- gaseous MoCl(NCMe), name: (acetonitrile)chloromolybdenum: r²SCAN-D4//ωB97X-D3(BJ) (remark: the doublet is spin-contaminated, so the true gap may differ much; a ground state's spin is unsure) electronic energy of the S = 1/2 state with respect to the S = 5/2 state 0.51 eV
- reaction MoH2Cp2* → MoHCp2* + H* on Mo(110) precovered with 1.7 (Cp) per nm², 1.75 nm² cell: rev-vdW-DF2 (remark: this method missed its lab check on clean surfaces' barriers) activation energy from the adsorbed reactant 0.37 eV, transition-state energy relative to the gas-phase reactant -3.78 eV
- wurtzite GaN with Ca on 12.5% of the cation sites and Zr on 12.5% of the cation sites, stress-free, one quasi-random Ga36Ca6Zr6N48 cell: r²SCAN+rVV10 mean Z*_⊥(N), perpendicular to c -2.77 e, mean Born dynamical charge of N along [0001] or [001] (c axis) -2.91 e
- intermetallic Y₂Rh₃Sn₅ [Cmc2₁], r2SCAN structure, axes a < c < b: HSE06 + Boltzmann transport with a constant mean free path (remark: not checked against measurements) transverse Lorentz-force magnetoresistance Δρ/ρ (mean over three axes, B × MFP = 100 T nm) 3.6 %, transverse Lorentz-force magnetoresistance Δρ/ρ (mean over three axes, B × MFP = 1000 T nm) 82 %, longitudinal orbital MR ratio [ρ(B) − ρ(0)]/ρ(0) at Bℓ = 100 T nm, three-axis mean 1.4 %, longitudinal orbital MR ratio [ρ(B) − ρ(0)]/ρ(0) at Bℓ = 1000 T nm, three-axis mean 23 %
- clean (110) surface of RuAl, C atom (bonded to 2 H and C, and to Ru of the surface) of intact adsorbed C2H4, coverage 1.00 per nm²: PBEsol ΔSCF on r²SCAN+rVV10 geometries (remark: not checked against measurements) C 1s core-level shift (CLS) referenced to C with 2 H and one C as neighbors in the free C₂H₄ molecule, with the surface's pre-adsorption work function added -2.47 eV
- clean bixbyite Y₂O₃(111), etch step HF(g) → F (on 3 Y) + H (on 1 O) (HF splitting its H-F bond, starting over Y and O), 1.94 nm² cell: RPBE//r²SCAN+rVV10 (remark: not checked against measurements) reaction energy relative to the separated reactants -2.47 eV
- three-Ga-backed N dangling-bond trap near the Al₂O₃-on-GaN(0001) interface, 1.0 Å into the GaN from interface 2, the N face, (000-1), of GaN against Al2O3, total charge 0, reaction: N• + H2 → N-H + H: RPBE (remark: one path at one site in one model; the start is hardly a minimum; not checked against measurements) E_FS − E_IS -0.48 eV
- Ge, substitutional rhenium, with the pure elements as reservoirs: rev-vdW-DF2 with HSE06 band edges (remark: an unsure finite-size correction; not checked against measurements) formation energy for E_F in the middle of the band gap 2.77 eV, defect charge state q (E_F at midgap) -1 e